{"formula": "LiFeS2O8", "sg": "C2/m", "case": "+0.75% biaxial strain in the (100) plane", "xc": "PBEsol", "lattice constant a [Å]": 7.930, "lattice constant b [Å]": 5.246, "lattice constant c [Å]": 6.747, "density [g/cm³]": 3.024, "mean distance to the nearest neighbour [Å]": 1.557, "shortest distance from S to its first shell of neighbours [Å]": 1.448}
{"formula": "Li4Mg8Gd", "sg": "C2/m, monoclinic", "xc": "PBE+U", "lattice constant a [Å]": 11.58, "lattice constant b [Å]": 10.13, "lattice constant c [Å]": 5.770, "β of the conventional cell [°]": 118.7}
{"formula": "BP", "sg": "P-6m2, hexagonal", "xc": "rev-vdW-DF2", "lattice constant a [Å]": 3.210, "lattice constant c [Å]": 7.156, "density [g/cm³]": 2.173, "mean distance to the nearest neighbour [Å]": 1.853, "shortest distance from B to its first shell of neighbours [Å]": 1.853, "longest distance from B to its first shell of neighbours [Å]": 1.853, "expt.": "BP (F-43m): density 2.9 g/cm³"}
{"formula": "K4CdNi3F12", "sg": "R-3m", "xc": "PBE+U", "lattice constant a [Å]": 5.954, "lattice constant c [Å]": 30.39}